Calculated properties

Crystal	Space group	Functional	Result	experiment
orthorhombic BaNaSi	Cmcm	r2SCAN+rVV10	volumetric mass density 3.11 g cm⁻³; energy above the convex hull of competing phases 32 meV atom⁻¹; E_coh 3.06 eV per atom; electronic density of states at the Fermi level N(EF) 0.36 per eV per atom	-
triclinic bismuth antimonate	P-1	r2SCAN meta-GGA	volumetric mass density 8.13 g cm⁻³; energy above the convex hull of competing phases 31 meV atom⁻¹; E_coh 4.15 eV per atom	-
cubic Cu3BaO4	Pm-3n	r2SCAN+U	volumetric mass density 6.45 g cm⁻³; energy above the convex hull of competing phases 261 meV atom⁻¹	-
hübnerite (manganese tungsten oxide)	-	r2SCAN+U+rVV10	volumetric mass density 7.31 g cm⁻³; energy above the convex hull of competing phases -106 meV atom⁻¹	density = 7 g/cm³ (huebnerite)
YHg	Pm-3m	r2SCAN meta-GGA	volumetric mass density 9.45 g cm⁻³; energy above the convex hull of competing phases -50 meV atom⁻¹; E_coh 2.88 eV per atom; electronic density of states at the Fermi level N(EF) 0.675 per eV per atom	-
Y3Ni3Sb4	I-43d	r2SCAN+rVV10	volumetric mass density 7.36 g cm⁻³; energy above the convex hull of competing phases 44 meV atom⁻¹; E_coh 4.78 eV per atom; electronic density of states at the Fermi level N(EF) 0.47 per eV per atom	-
monoclinic GaIn2Ba8	C2/m	r2SCAN meta-GGA	volumetric mass density 4.60 g cm⁻³; energy above the convex hull of competing phases 0 meV atom⁻¹; E_coh 2.52 eV per atom; electronic density of states at the Fermi level N(EF) 0.53 per eV per atom	-
hexagonal LiSiB	P63mc	r2SCAN+rVV10	volumetric mass density 2.46 g cm⁻³; energy above the convex hull of competing phases 100 meV atom⁻¹; E_coh 4.36 eV per atom	-
trigonal Bi2BaO6	P-31m	r2SCAN+rVV10	volumetric mass density 6.98 g cm⁻³; energy above the convex hull of competing phases 8 meV atom⁻¹; E_coh 4.26 eV per atom	-
orthorhombic SnZnLi2S4	Pmn21	r2SCAN meta-GGA	volumetric mass density 3.18 g cm⁻³; energy above the convex hull of competing phases -18 meV atom⁻¹; E_coh 3.49 eV per atom	SnZnLi2S4 (phase not stated): density = 3.173 g/cm³ (calculated from X-ray cell)
rhombohedral ordered GeTe0.5Se0.5	R3m	r2SCAN+rVV10	volumetric mass density 5.84 g cm⁻³; energy above the convex hull of competing phases 53 meV atom⁻¹; E_coh 3.43 eV per atom	-
rhombohedral dibismuth tritelluride	-	r2SCAN meta-GGA	volumetric mass density 7.28 g cm⁻³; energy above the convex hull of competing phases -64 meV atom⁻¹; E_coh 2.55 eV per atom	density = 7.86 g/cm³ (trigonal), cohesive energy = 2.34 eV per atom (heats of formation)
HfNbInC	P63mc	r2SCAN meta-GGA	volumetric mass density 9.98 g cm⁻³; energy above the convex hull of competing phases 2 meV atom⁻¹; electronic density of states at the Fermi level N(EF) 0.28 per eV per atom	-
rhombohedral In3GeO6	R-3	r2SCAN meta-GGA	volumetric mass density 6.77 g cm⁻³; energy above the convex hull of competing phases 132 meV atom⁻¹; E_coh 4.48 eV per atom; electronic density of states at the Fermi level N(EF) 0.09 per eV per atom	-
tetragonal Ru3Hf2Y	P4/mmm	DFT (PBEsol)	volumetric mass density 11.99 g cm⁻³; energy above the convex hull of competing phases 0 meV atom⁻¹; electronic density of states at the Fermi level N(EF) 0.31 per eV per atom	-
orthorhombic Ti3ZrN	Cmcm	r2SCAN meta-GGA	volumetric mass density 5.16 g cm⁻³; energy above the convex hull of competing phases 103 meV atom⁻¹; E_coh 5.69 eV per atom; electronic density of states at the Fermi level N(EF) 0.59 per eV per atom	-